At the PET-OMAD-S+D3(BJ) (machine-learned potential) level, Ti2Sn3S7Se3 (space group P3m1) (-0.75% uniaxial strain along [11-20]) (remark: doubtful) shows a lowest optical phonon frequency at Γ (imaginary shown as negative) of 20.43 cm^-1. According to PBEsol, orthorhombic Pt10CuNi (space group Imm2, no. 44) has a net magnetization of 0.17 μ_B/atom. At the PET-OMat-S (machine-learned potential) level, YFeB2O6 (space group R-3) (remark: not the ground state; without LO-TO splitting) shows an ω_max(Γ) of 1192 cm^-1. According to HSE06, tetragonal NiAgIn4 (space group P4/mmm, no. 123) has an E_form of -0.11 eV per atom. At the r2SCAN+D3(BJ)-ATM+SOC level, SrCaAu2Ga2 (space group P-3m1) shows an E_form of -0.75 eV per atom. At the HSE06 level, rhombohedral BaSr2Mn2O8 (space group R3m, no. 160) shows a mass per unit volume of 4.850 g/cm^3, a ⟨dNN⟩ of 1.866 Å, an a of 5.623 Å, a unit-cell parameter c of 20.65 Å, a mean separation ⟨d⟩ between barium and its 6 closest neighbors of 2.748 Å and a mean separation ⟨d⟩ between strontium and its 6 closest neighbors of 2.691 Å. According to HSE06, monoclinic Sr2LuSbO6 (space group C2/m, no. 12) (at the lattice parameters of Sr2LuBiO6) has a calculated Eg (direct) of 4.988 eV. At the PBEsol level, orthorhombic Na4Au2PSb (space group Amm2, no. 38) shows a calculated bandgap energy of 0.21 eV. According to revTPSS, rhombohedral Ba3MgC4N8 (space group R-3m, no. 166) (remark: doubtful: it includes the strain energy of another functional's geometry) has a MgCN2–BaCN2 mixing energy (R-3m endmembers as reference) of 76.88 meV atom⁻¹. According to OFR2, Sr2TaNbO7 (space group Cm) (-4.5% biaxial strain in the (001) plane) has a calculated Eg (direct) of 4.375 eV. According to optB88-vdW, VIr2Rh (space group P4/mmm) (-2% biaxial strain in the (110) plane) (remark: without LO-TO splitting) has an ω_max(Γ) of 234 cm^-1. At the PET-OMat-S (machine-learned potential) level, orthorhombic ordered Zn0.5Cd0.5S (space group Pmc21, no. 26) shows a cell volume per atom of 23.0 Å³ per atom. At the vdW-DF3-opt2 level, tetragonal CaAg2Sn (space group P4/mmm, no. 123) shows a density of states within about 0.2 eV of the Fermi energy of 0.428 states/eV per atom. At the PET-MAD-S 1.6 (machine-learned potential) level, Zr2CAs (space group R3m) shows a lowest optical phonon frequency at Γ (imaginary shown as negative) of 164.8 cm^-1. According to HSE06, trigonal PbZnSeTe (space group P3m1, no. 156) has a calculated Eg (direct) of 0.998 eV and a reciprocal of the direction-averaged inverse hole effective mass of 0.328 m_0. According to WC, tetragonal RbAgCdTe2 (space group I-4m2, no. 119) has an E_form of -0.57 eV per atom. According to HSE06, cubic MnRhPtGa (space group F-43m, no. 216) (at the lattice parameters of MnRhPtAl) has a calculated bandgap energy of 0.00 eV. At the PBEsol level, hexagonal Ru7Pt (space group P-6m2, no. 187) shows a lowest optical phonon frequency at Γ (imaginary shown as negative) of 61.70 cm^-1, a basal-plane ρe-ph at room temperature of 8.885 μΩ-cm, a ρc (phonon-limited, 300 K) of 15.11 μΩ-cm, an e-ph coupling constant of 0.457 and an electron mean free path λ (300 K) of 6.148 nm. According to rVV10, Sn3S4Te2 (space group P3m1) has a calculated bandgap energy of 0.00 eV. At the r2SCAN+rVV10 level, TiCoSi (space group P4/nmm) (at 10 GPa) shows a density of states within about 0.2 eV of the Fermi energy of 0.709 states/eV per atom. At the TM level, rhombohedral BaCaIrGa (space group R3m, no. 160) shows a density of states within about 0.2 eV of the Fermi energy of 0.835 states/eV per atom. At the PBEsol level, RbKS (space group F-43m) shows a cell volume per atom of 35.2 Å³ per atom. According to HISS+SOC, triclinic InSn (space group P-1, no. 2) has a calculated bandgap energy of 0.00 eV. Measurements on InSn (phase not stated) find a band gap of 0 eV (a metal, no gap). At the r2SCAN level, Cs3RbAg2P2 (space group Pm) (remark: without LO-TO splitting) shows an ω_max(Γ) of 281 cm^-1. At the SCAN+rVV10 level, tetragonal CaHfTiPt2 (space group I-4m2, no. 119) shows a cell volume per atom of 20.7 Å³ per atom. According to HSE06+D3(BJ), AlGeSe (space group R-3m) (on the lattice of AlGeTe) has a calculated bandgap energy of 1.05 eV. At the r2SCAN level, cubic CsRbAuBr (space group F-43m, no. 216) shows a lowest optical phonon frequency at Γ (imaginary shown as negative) of 50.91 cm^-1. At the PET-OMAD-S (machine-learned potential) level, orthorhombic Cu2PtNi (space group Pmmm, no. 47) shows a bulk modulus of 193 GPa. At the r2SCAN level, rhombohedral Ga3AlAs3Sb (space group R3m, no. 160) shows a cell volume per atom of 24.3 Å³ per atom. According to HSE06, rhombohedral CaLa2TiO6 (space group R-3, no. 148) has a calculated bandgap energy of 4.97 eV. According to HLE16, monoclinic SbSAt (space group P21/m, no. 11) has an electron effective mass of 0.37 m_0. According to HSE06, monoclinic ZnNi5V4O16 (space group C2/m, no. 12) has an E_form of -2.04 eV per atom.